Simulation summary

Task: estimate the LDA result for Hf3PtS8 (space group No. 10).
Answer: me* 0.66 m0

Task: estimate the LDA result for a 2D form of boron monoselenide (space group No. 164) (N = 2 layers).
Answer: me* 0.34 m0

Q: What does r2SCAN give for InGaAl2P2SbAs (space group No. 8)?
A: The me* is 0.18 m0.

Task: estimate the LAK result for In2Al3P4Sb (space group No. 160).
Answer: me* 0.39 m0

Q: What does TASK give for BaMnWO6 (space group No. 149) (remark: doubtful)?
A: The me* is 2.73 m0.

Task: estimate the PBEsol result for Ga5P4Sb (space group No. 82) (remark: doubtful).
Answer: me* 0.29 m0

Task: estimate the r2SCAN+D3(BJ) result for CaAgTeCl (space group No. 12).
Answer: me* 0.30 m0

Task: estimate the PBEsol result for BeTe (space group F-43m).
Answer: me* 0.33 m0